{"formula": "a-Si₃N₄ with an areal density of 4.3 per nm² for NH₂ and 4.3 per nm² for NH", "case": "reaction N-H* + MoO2Cl2 → N-MoO2Cl* + HCl at a full inhibitor layer of 2,2,6,6-tetramethyl-3,5-heptanedione (enol) (bound by Hthd + NH2* → C11H19O2* + NH3; 1.7 per nm²), less one molecule per cell,, 1.16 nm² cell, gas at 10 Pa", "xc": "transition-state theory on r2SCAN+rVV10", "remark": "not checked against measurements; its edge-sharing tetrahedra may be unusually reactive; one patch of a glass that a learned potential made; the reference layer relaxed to a lower form; the slab has a lower form; with estimated vibrations", "log10 of the rate constant of desorption of the gaseous product in s⁻¹ (400 °C)": 12.1, "log10 of the reaction probability per collision (400 °C)": -4.1}